[DD-RSH-CAM] 1T-HfS2 (P-3m1), interstitial Cl: dNN(Cl–Hf) at q = -1 = 2.53 Å
[r2SCAN+rVV10] polar Pca2₁ phase of ZrO2 with 6.25 cat.% Lu and compensating vacancies on 1.56% of O sites, stress-free, one Zr30Lu2O63 SQS, monodomain, 1 = long axis, 3 = polarization direction with fluorite as the nonpolar reference: e33^clamped-ion = 0.61 C/m2, ion-relaxation contribution to e33 = -2.05 C/m2, elastic stiffness coefficient C33, clamped-ion contribution = 418 GPa
[harmonic transition-state theory on r2SCAN+rVV10//rev-vdW-DF2] cyclo[CCCH2CH2CCCHCH]* → CCH2CH2CCCHCHC* on Ru(0001) (remark: the same calculation in rev-vdW-DF2 missed its lab check on barriers): log10 of the rate constant of the forward reaction in s⁻¹ at 200 °C = 8.4, log10 of the rate constant of the forward reaction in s⁻¹ at 300 °C = 9.3, log10 of the rate constant of the forward reaction in s⁻¹ at 400 °C = 9.9, log10 kb(300 °C) in s⁻¹, backward reaction = 0.4
[ωB97M-V/C-PCM//B3LYP-D4] aqueous-phase reaction of H2O with GeH2(GeH3)-GeH3 (Ge cluster model) that breaks the Ge-Ge bond, microsolvated by 3 additional waters, in pure water, direct adduct-free channel, not the lowest channel located (remark: this method missed its lab check; the vibrations don't confirm a saddle; ωB97M-V's barriers for Ge and SiGe are far above those from measured etch rates): overall free-energy barrier ΔG‡ (25 °C, largest climb from the reactants or any earlier minimum) = 193.3 kJ mol⁻¹
[HSE06] HfO2 (Pca21), Al on Hf's site, charge +1, spin 1, about C1 symmetry, nucleus: O with 1 Al at 1.94 Å and 3 Hf at 2.14 to 2.39 Å, 2.68 Å from the atom with the most spin (remark: a lower, rearranged state exists; the electron may be partly the host's own): principal component of A(¹⁷O) with the smallest absolute value = 0.79 MHz, ¹⁷O HFC principal value Aii (second largest in magnitude) = 1.23 MHz, principal component of A(¹⁷O) with the largest absolute value = -9.09 MHz, core-polarization contribution to the ¹⁷O isotropic hyperfine coupling constant = 2.80 MHz
[transition-state theory on PBE0-D3(BJ)] gas-phase reaction ZnMe(NHiPr) → ZnHMe + HN=CMe2 (remark: not checked against measurements): log10[k∞(200 °C)/s⁻¹] = -4.9, log10[k∞(300 °C)/s⁻¹] = -1.8, log10[k∞(400 °C)/s⁻¹] = 0.4
[ωB97M-V/SMD//B3LYP-D4] Si-Ge bond rupture by the OH⁻ anion in aqueous media for the native-oxide-capped SiGe cluster model Si(OSiH3)3-GeH3, with 3 extra explicit water molecules and 1 M etchant, via an associative route (remark: this method missed its lab check): electronic energy of the exit-channel complex relative to the separated-reactant asymptote = -178.9 kJ mol⁻¹
[r2SCAN+rVV10//rev-vdW-DF2] the reaction SiHI2* → SiI2* + H* on Si-terminated TaSi2(10-12) (remark: the same calculation in rev-vdW-DF2 missed its lab check): reaction barrier measured from the adsorbed reactant = 0.22 eV